Calculated properties

Crystal  Space group  lab value  Theory  Remark  Result
Al9LaSc2  R-3m  -  PET-OMat-S (machine-learned potential)  -  elastic constant C44 40.15 GPa; Poisson's ratio (Hill average) 0.276; longitudinal speed of sound in a polycrystal 6.350 km/s; transverse speed of sound in a polycrystal 3.533 km/s; elastic Debye temperature 438.7 K
SnGeSi6  P-42m  -  PET-OMAD-S (machine-learned potential)  -  elastic constant C44 51.57 GPa; Poisson's ratio (Hill average) 0.271; Vickers hardness (empirical estimate) 6.256 GPa; longitudinal speed of sound in a polycrystal 6.217 km/s; transverse speed of sound in a polycrystal 3.484 km/s; elastic Debye temperature 412.7 K
Al2GaBAs4  P3m1  -  optB88-vdW  -  elastic constant C44 36.69 GPa; Poisson's ratio (Hill average) 0.249; Vickers hardness (empirical estimate) 6.450 GPa; longitudinal speed of sound in a polycrystal 5.508 km/s; transverse speed of sound in a polycrystal 3.186 km/s; elastic Debye temperature 379.1 K
Ti2Si3  P63/mmc  -  PET-OMat-S (machine-learned potential)  -  elastic constant C44 117.2 GPa; Poisson's ratio (Hill average) 0.279; longitudinal speed of sound in a polycrystal 7.147 km/s; transverse speed of sound in a polycrystal 3.958 km/s; elastic Debye temperature 515.6 K
In3AlMg2Y6  I4mm  -  PET-MAD-S 1.6 (machine-learned potential)  -  elastic constant C44 45.71 GPa; Poisson's ratio (Hill average) 0.300; longitudinal speed of sound in a polycrystal 4.145 km/s; transverse speed of sound in a polycrystal 2.215 km/s; elastic Debye temperature 247.5 K
Bi2NbHf3P2  P3m1  -  PET-OMAD-S (machine-learned potential)  -  elastic constant C44 101.5 GPa; Poisson's ratio (Hill average) 0.290; longitudinal speed of sound in a polycrystal 4.203 km/s; transverse speed of sound in a polycrystal 2.287 km/s; elastic Debye temperature 278.4 K
Bi4Rh4TiHf3  P-43m  -  PBEsol  -  elastic constant C44 51.19 GPa; Poisson's ratio (Hill average) 0.332; longitudinal speed of sound in a polycrystal 4.162 km/s; transverse speed of sound in a polycrystal 2.087 km/s; elastic Debye temperature 253.0 K
Al2CF2  P-3m1  -  PET-MAD-S 1.6 (machine-learned potential)  doubtful: the cell is unstable against strain in DFT  elastic constant C44 8.66 GPa; Poisson's ratio (Hill average) 0.313; longitudinal speed of sound in a polycrystal 5.772 km/s; transverse speed of sound in a polycrystal 3.013 km/s; elastic Debye temperature 457.0 K
Al2GeTe  I-42d  -  PET-MAD-S 1.6 (machine-learned potential)  -  elastic constant C44 42.36 GPa; Poisson's ratio (Hill average) 0.264; longitudinal speed of sound in a polycrystal 4.991 km/s; transverse speed of sound in a polycrystal 2.827 km/s; elastic Debye temperature 313.9 K
chalcopyrite copper gallium sulfide  -  Debye temperature 356 K (limit T to 0 K)  r²SCAN  -  elastic constant C44 54.09 GPa; highest zone-centre vibration of the computed cell 360.4 cm⁻¹; Poisson's ratio (Hill average) 0.306; longitudinal speed of sound in a polycrystal 5.589 km/s; transverse speed of sound in a polycrystal 2.957 km/s; elastic Debye temperature 371.5 K
Zn4S3Te  P3m1  -  PET-OMAD-S (machine-learned potential)  -  elastic constant C44 25.12 GPa; Poisson's ratio (Hill average) 0.308; longitudinal speed of sound in a polycrystal 4.726 km/s; transverse speed of sound in a polycrystal 2.491 km/s; elastic Debye temperature 299.3 K
CaLa2InN  P4/mmm  -  PET-OMat-S (machine-learned potential)  -  elastic constant C44 45.95 GPa; Poisson's ratio (Hill average) 0.217; longitudinal speed of sound in a polycrystal 4.488 km/s; transverse speed of sound in a polycrystal 2.700 km/s; elastic Debye temperature 299.0 K